We ran r²SCAN on wurtzite CdO and found that its theoretical density is 6.56 g/cm³, its formation energy with respect to competing phases is 78 meV atom⁻¹ and its energy of cohesion is 3.13 eV/atom. As measured, CdO (cubic, Fm-3m) has a cohesive energy of 3.1916 eV per atom (0 K). As measured, CdO (rock-salt, Fm-3m) has a density of 8.15 g/cm³.
When OsPTe (space group P2₁/c) is calculated with PBE, the theoretical density is 10.10 g/cm³, the formation energy with respect to competing phases is -62 meV atom⁻¹ and the energy of cohesion is 5.12 eV/atom.
When PbNi₃O₆ (space group Cmcm) is calculated with r2SCAN+rVV10, the theoretical density is 6.60 g/cm³ and the energy of cohesion is 4.59 eV/atom.
When Ag₃Au₃Sb₂S₆ (space group P1) is calculated with r2SCAN+rVV10, the theoretical density is 7.22 g/cm³ and the energy of cohesion is 3.38 eV/atom.
We ran r²SCAN on double perovskite Ba₂ScNbO₆ and found that its theoretical density is 6.04 g/cm³, its formation energy with respect to competing phases is -88 meV atom⁻¹ and its energy of cohesion is 6.58 eV/atom.
When PbBiInTe4 (space group P3m1) is calculated with r2SCAN+rVV10, the theoretical density is 6.94 g/cm³, the formation energy with respect to competing phases is 25 meV atom⁻¹ and the energy of cohesion is 2.98 eV/atom.
We ran r²SCAN on Li₂SrEuF₆ (space group Fm3̄m) and found that its theoretical density is 5.48 g/cm³, its formation energy with respect to competing phases is 40 meV atom⁻¹ and its energy of cohesion is 4.97 eV/atom.
We ran r2SCAN+rVV10 on CaGa₂S₄ (space group I4̄) and found that its theoretical density is 3.24 g/cm³, its formation energy with respect to competing phases is 56 meV atom⁻¹ and its energy of cohesion is 4.21 eV/atom.